[r2SCAN meta-GGA] Ge(SeO3)2 (P21/c): formation enthalpy = -1.12 eV/atom
[r2SCAN+U] beta-chromium arsenate: formation enthalpy = -1.82 eV/atom; vs experiment: CrAsO4 (phase not stated): formation enthalpy = -1062.1 kJ/mol (298.15 K)
[r2SCAN meta-GGA] Ta0.25Zr0.75Ir3 (Pm-3m), random alloy: formation enthalpy = -0.80 eV/atom
[r2SCAN meta-GGA] Tc0.067Si0.933C (F-43m), random solid solution: formation enthalpy = -0.18 eV/atom
[r2SCAN meta-GGA] ZnGeO3 (Pnma): formation enthalpy = -1.67 eV/atom
[r2SCAN+rVV10] Sb0.127In0.873P (F-43m), random solid solution: formation enthalpy = -0.21 eV/atom
[r2SCAN meta-GGA] InLuO3 (Ia-3), random solid solution: formation enthalpy = -2.83 eV/atom
[r2SCAN+rVV10] Bi2S2.688Se0.312 (Pnma), random solid solution: formation enthalpy = -0.45 eV/atom
[r2SCAN+rVV10] Pb0.364Mg0.636S (Fm-3m), random alloy: formation enthalpy = -1.24 eV/atom
[r2SCAN+rVV10] La3P2 (P-3m1): formation enthalpy = -1.42 eV/atom
[r2SCAN+rVV10] ordered CaBr1.5Cl0.5 (C2/m): formation enthalpy = -2.42 eV/atom
[r2SCAN meta-GGA] Ag0.625Cu0.375GaSe2 (I-42d), random solid solution: formation enthalpy = -0.55 eV/atom
[r2SCAN meta-GGA] IrSb1.5As1.5 (Im-3), random solid solution: formation enthalpy = -0.39 eV/atom
[r2SCAN meta-GGA] Cr0.062Mg0.938S (Fm-3m), random solid solution: formation enthalpy = -1.61 eV/atom
[r2SCAN meta-GGA] europium dicarbide (EuC2) (I4/mmm): formation enthalpy = -0.19 eV/atom; vs experiment: EuC2 (phase not stated): formation enthalpy = -15 kcal/mol (298 K)
[r2SCAN meta-GGA] Mn2NSiY (Cmcm): formation enthalpy = -0.90 eV/atom
[r2SCAN meta-GGA] β-strontium hafnium sulfide: formation enthalpy = -2.09 eV/atom
[r2SCAN+rVV10] BSe (P-3m1): formation enthalpy = -0.22 eV/atom
[r2SCAN+rVV10] C14H14Cl2CuN2 (P-1): formation enthalpy = -0.11 eV/atom
[r2SCAN meta-GGA] orthorhombic bismuth manganite: formation enthalpy = -1.66 eV/atom
[r2SCAN meta-GGA] Co2ScZr6 (Immm): formation enthalpy = -0.03 eV/atom
[r2SCAN+U] Mn0.75Mo0.25O2 (P4_2/mnm), random solid solution: formation enthalpy = -1.91 eV/atom
[r2SCAN meta-GGA] hexagonal monocalcium aluminate: formation enthalpy = -3.31 eV/atom; vs experiment: CaAl2O4 (P21/c): formation enthalpy = -2327 kJ/mol (298 K)
[r2SCAN+rVV10] Pd0.375Cd0.625Se (P6_3mc), random solid solution (remark: The cell didn't keep the structure that is given, since its atoms moved up to 1.2 Å from their sites, the atoms of one kind of site moved 0.47 Å together and it was strained by 12%, so its values are those of a distorted form): formation enthalpy = -0.42 eV/atom
[r2SCAN meta-GGA] Ca2F2Mg5O22Si8 (C2/m): formation enthalpy = -3.20 eV/atom
[r2SCAN+rVV10] Mo0.974Si0.026S2 (R3m), random alloy (remark: The semilocal gap was 0.09 eV narrower at other k-points than at the end members' valleys, so the gap is too wide by about that): formation enthalpy = -0.95 eV/atom
[r2SCAN meta-GGA] Pd0.25Ir0.75F4 (Fdd2), random alloy: formation enthalpy = -1.54 eV/atom
[r2SCAN+rVV10] Ba7LaRh3 (R3m): formation enthalpy = -0.25 eV/atom
[r2SCAN meta-GGA] EuPt2Si2 (P4/nmm): formation enthalpy = -1.07 eV/atom
[r2SCAN+rVV10] Ge0.733Cr0.267Te (R3m), random alloy: formation enthalpy = -0.09 eV/atom
[r2SCAN meta-GGA] AlBaFO4Sr2 (I4/mcm): formation enthalpy = -3.36 eV/atom
[r2SCAN meta-GGA] quadruple perovskite CaCu3Mn4O12 (Im-3): formation enthalpy = -1.81 eV/atom